Computed values

mBEEF run on Ga3AlP2N2 [Pmm2] (remark: doubtful: it includes the strain energy of another functional's geometry) finished: energy of mixing ΔE_mix (reference states: Ga3AlN4 and Ga3AlP4, both in space group Pmm2) = 269.9 meV/atom
LAK run on AlGa3NP3 [Pmm2, orthorhombic] (remark: doubtful: it includes the strain energy of another functional's geometry) finished: energy of mixing ΔE_mix (reference states: Ga3AlN4 and Ga3AlP4, both in space group Pmm2) = 132.8 meV/atom